First-principles data

formula, symmetry, case, functional, remark, result
Ru(tmm)(CO)3 adsorbed on Al-terminated RuAl(100) precovered with 14.9 Al per nm², -, "1.61 nm² cell, tmm: trimethylenemethane", rev-vdW-DF2, this method missed its lab check on clean surfaces; the surface itself rearranges; an adsorbed state may be short-lived; the layer is metastable; it binds differently on the clean surface, change in adsorption energy from the clean surface (positive if weaker) -0.75 eV
α-quartz SiO2, P3221, "Cd on Si's site, charge +1, spin 3/2, about C1 symmetry, nucleus: Si with 4 O at 1.59 to 1.67 Å, 4.01 Å from the atom with the most spin", PBEsol on HSE06 geometries, "a lower, rearranged state exists", net spin on the atom (in its Voronoi cell) -0.004 electrons
BH₂ on F-precovered Mo(321) (10.8 F/nm²), -, 1.11 nm² surface supercell, rev-vdW-DF2, -, shortest bond from adsorbate B to surface Mo 2.27 Å; shortest bond from adsorbate H to surface Mo 1.85 Å; longest B-H bond length within the adsorbate 1.35 Å
a free-standing (110) film of 12 cation layers cut from anatase (I41/amd) TiO2, -, with 1 HF taken up on each face per 25 Å² cell, HSE06 on r2SCAN+rVV10 geometries, not checked against measurements; sensitive to the arrangement of H; the k-mesh can miss a band edge, "electron affinity (from the bulk band edge, mean of both faces) 6.38 eV"